substitutional Mg on Si sites at the (110) twin boundary of MnP-type NiSi, one solute atom per 0.68 nm²
functional: RPBE
remark: not checked against measurements
min E_seg vs. substitutional solute in bulk NiSi (E_seg < 0: segregation favored): -0.38 eV

S substituting for Ni at the coincidence interface of Pnma NiSi(010) with two sheets of graphene, one solute atom per 1.13 nm², matched at 4:21 surface cells, rotated by 12.6°, graphene strained by 2.4% and 1%
functional: rev-vdW-DF2
remark: not checked against measurements; an idealized interface, with no sites tried inside the graphene; the solute relaxes over 1 Å off that site
min E_seg vs. substitutional solute in bulk NiSi (E_seg < 0: segregation favored): -4.04 eV